Calculated properties

* CdZnNb2S7 [C2], +1.5% biaxial strain in the (001) plane, other dimensions held: optB88-vdW calculated direct gap E_g,dir 0.758 eV
* LaLuO3 [P2_1/m], (001) in-plane biaxial strain of +2%, no out-of-plane cell relaxation: DFT (PBE) calculated direct gap E_g,dir 4.112 eV [expt.: unstrained LaLuO3 (perovskite, Pnma): optical gap 5.6 eV]
* AlO4Ta [Cmc2_1]: DFT-LDA calculated direct gap E_g,dir 3.267 eV
* GeP, sheet, -1.2% biaxial strain in its plane: HSE06@PBE calculated direct gap E_g,dir 2.410 eV
* BeSeTeZn [P3m1], +3% biaxial strain parallel to (0001): RPBE calculated direct gap E_g,dir 1.244 eV
* C5O5Sb6 [Cm]: DFT (PBEsol) calculated direct gap E_g,dir 0.412 eV
* O2Ti(B), +3% biaxial strain parallel to (001): DFT (PBE) calculated direct gap E_g,dir 2.769 eV [expt.: unstrained TiO2 (anatase, I41/amd): smallest direct gap 3.5 eV]
* hexagonal CdS, +2% biaxial strain parallel to (0001): GLLB-SC calculated direct gap E_g,dir 2.401 eV [expt.: unstrained CdS (P63mc): band gap 2.4 eV (bulk)]
* GaSe, sheet: HSE06@PBE calculated direct gap E_g,dir 2.670 eV
* ordered Ge0.5Si0.5O2 [C222_1], +1% biaxial strain parallel to (001): SCAN calculated direct gap E_g,dir 4.954 eV
* Hf2O6Zr [I4/mmm], external pressure of 4 GPa: HSE06@PBE calculated direct gap E_g,dir 5.553 eV
* GeN4Sn2 [Pm]: LAK calculated direct gap E_g,dir 0.846 eV
* Al2As2GaP [P3m1], external pressure of 1 GPa: DFT (PBEsol) calculated direct gap E_g,dir 1.404 eV
* CdH2O4Sn [Pm], cell parameters taken from H2CdGeO4: DFT (PBE) calculated direct gap E_g,dir 1.669 eV
* Bi3SbTe6 [Pm], +4.5% biaxial strain parallel to (001): HSEsol calculated direct gap E_g,dir 0.206 eV
* BGaNP [P3m1]: GW (G₀W₀@PBE) calculated direct gap E_g,dir 1.413 eV
* Ge2HfO6Sn [P4/mmm]: PW91 calculated direct gap E_g,dir 1.632 eV
* B2ClLaO4 [P-1]: DFT (r2SCAN) calculated direct gap E_g,dir 5.298 eV
* Ca3F8Mg [Cmmm], -3% biaxial strain parallel to (010): HSE06@PBE calculated direct gap E_g,dir 8.986 eV
* BiGeSb3Te7 [P3m1], (0001) in-plane biaxial strain of +1.5%, no out-of-plane cell relaxation: PBE0@PBE (remark: doubtful: the step to a band edge, which was taken from another method's bands, may not hold here) calculated direct gap E_g,dir 0.815 eV
* Ba2ZrTiO6 [Pmm2], -3% biaxial strain in the (001) plane, other dimensions held: DFT (r2SCAN) calculated direct gap E_g,dir 3.299 eV
* Al2GaP3 [Imm2]: GLLB-SC calculated direct gap E_g,dir 3.015 eV
* Ag2HgO4Si [Pc]: hybrid DFT (HSE06) calculated direct gap E_g,dir 1.075 eV
* ordered AlSe0.25S0.75 [Pm]: GW (G₀W₀@PBE) calculated direct gap E_g,dir 2.903 eV